First-principles data

Crystal; Symmetry; System; Functional; Work function [eV]
Cu3Ag4; C2/m; (001) slab, 22.6 Å thick; HSE06 hybrid DFT; 4.10